DFT results

## second configuration of the Cu Σ5(310) GB
r²SCAN (CP2K, on a learned potential's structure, mesh ang: 28, transmission mesh ang: 130) results
area-specific resistance: 0.202 fΩ m²

## (10-13) GB in Ru with interstitial O at site 1 and N substituting for Ru at the compressed site
r²SCAN (CP2K, on a learned potential's structure, mesh ang: 28, transmission mesh ang: 130) results
area-specific resistance: 0.588 fΩ m²

## a (11-23) grain boundary in Ru
r²SCAN (our DFT code, on a learned potential's structure) results
area-specific resistance: 0.62 fΩ m²

## As for Si in plane 4 (site 2, with 4 Si as neighbours) at a contact of amorphous Co0.50Si0.50 on Si, sample 2
r²SCAN (our DFT code, on VASP's structure) results
ΔE_seg (bulk reference): -0.65 eV
electron injection barrier shift: -0.840 eV

## Ru (10-14) GB structure 2 with S_i at site 3
r²SCAN (VASP, on a learned potential's structure, cutoff ev: 450, mesh ang: 32, semicore: True) results
segregation energy normalized by the number of defects: -2.79 eV

## Si₀.₅Ge₀.₅ contacted by amorphous Ti₀.₅₀(Si,Ge)0.50 (sample 4) with Ga in place of Ge at site 3 of plane 4 (neighboring atoms: 1 Ge, 3 Si)
r²SCAN (our DFT code, unrelaxed, k points: 2) results
ΔE_seg (bulk reference): -0.26 eV
electron injection barrier shift: 0.598 eV

## B-doped a-Ti₀.₅₀(Si,Ge)0.50/Si₀.₅Ge₀.₅ contact (sample 4, dopant on Ge site 2 in plane 1, next to 2 Ti, 2 Ge and 2 Si)
r²SCAN (VASP, relaxed) results
ΔE_seg (bulk reference): 0.02 eV
electron injection barrier shift: 0.064 eV
extra volume due to the impurity atom: -11.1 Å³

## oxygen on Cu_ML/Pt(111)
the mean of r²SCAN and BEEF-vdW results
differential Ead of O (θ from 1/2 to 1 ML): 0.21 eV
energy change ΔE for reversing the order of the top two layers beneath an oxygen adlayer: 0.12 eV per atom

## tin interstitial at site 1 (4 Ti and 5 Si neighbours) in an amorphous Ti₀.₅₀Si₀.₅₀ contact layer on silicon (sample 23)
r²SCAN (our DFT code, unrelaxed, spin orbit: False) results
ΔE_seg (bulk reference): 0.88 eV
electron injection barrier shift: -0.174 eV

## P jump along Si(0)-Si(II)-O in model E of the Si(110)–SiO₂ interface (entry no. 30, Si-Si distance 2.35 Å, Si-O-Si angle 138°)
HSE06 results
formation energy E_f relative to the atom in bulk crystalline Si: 4.82 eV
reaction energy of the hop: -2.39 eV
Em: 0 eV

## In substituting for Si in plane 4 (site 1, 4 Si neighbors) at the a-Ti₀.₅₀Si₀.₅₀/Si interface, sample 11
r2SCAN results
extra volume due to the impurity atom: 7.23 Å³
energy left over after taking out the dopant atom: 0.00054 eV
absolute value of the volume change that persists after the dopant is removed: 0.19 Å³

## Σ11(113) grain boundary in rhodium with boron replacing the host atom at the small-volume site
r2SCAN results
segregation energy normalized by the number of defects: -0.39 eV
grain boundary energy: -0.0200 J/m2
excess volume ΔV/A: 0.659 Å